## delta′-niobium(III) nitride [#194]
LDA (VWN) results
remark: doubtful: it includes the strain energy of another functional's geometry
energy relative to wurtzite: -467.8 meV/atom

## boron nitride [#187]
PET-OMAD-S (machine-learned potential) results
energy relative to wurtzite: 2473 meV/atom

## NaCl-type cadmium monosulfide
MACE-MPA-0 (machine-learned potential) results
remark: doubtful: it includes the strain energy of another functional's geometry
energy relative to wurtzite: 137.5 meV/atom

## NaCl-type gallium mononitride
revPBE results
remark: doubtful: it includes the strain energy of another functional's geometry
energy relative to wurtzite: 487.1 meV/atom

## body-centered tetragonal zinc monoxide
AM05 results
energy relative to wurtzite: 25.82 meV/atom

## InN [P-6m2]
GFN1-xTB (tight binding) results
energy relative to wurtzite: 390.6 meV/atom

## moissanite-6H (carborundum), initial symmetry P63mc
PBE results
energy relative to wurtzite: -3.48 meV/atom

## zincblende indium monoantimonide [#216]
LDA results
remark: doubtful: it includes the strain energy of another functional's geometry
energy relative to wurtzite: -12.54 meV/atom

## aluminium nitride [#205]
MEAM (force field) results
energy relative to wurtzite: 434.8 meV/atom

## rocksalt cadmium(II) selenide
rSCAN results
energy relative to wurtzite: 111.9 meV/atom

## zincblende boron monophosphide [#216]
SevenNet-l3i5 (machine-learned potential) results
energy relative to wurtzite: -4.12 meV/atom

## manganese mononitride [#225]
SevenNet-0 (machine-learned potential) results
remark: not the ground state
energy relative to wurtzite: 2.67 meV/atom

## B3 magnesium telluride
PBEsol results
energy relative to wurtzite: 1.57 meV/atom

## θ-tantalum(III) nitride [#187]
PBE results
remark: doubtful: it includes the strain energy of another functional's geometry
energy relative to wurtzite: -393.2 meV/atom

## zincblende copper monoiodide
PBE+D3(BJ) results
energy relative to wurtzite: -3.02 meV/atom

## tungsten mononitride [#225]
rSCAN results
remark: doubtful: it includes the strain energy of another functional's geometry
energy relative to wurtzite: 416.4 meV/atom

## zinc-blende InP [F-43m]
WC results
remark: doubtful: it includes the strain energy of another functional's geometry
energy relative to wurtzite: -5.20 meV/atom

## rocksalt aluminum monophosphide
GFN1-xTB (tight binding) results
energy relative to wurtzite: 176.1 meV/atom

## rocksalt indium monoarsenide [#225]
GFN1-xTB (tight binding) results
energy relative to wurtzite: -372.4 meV/atom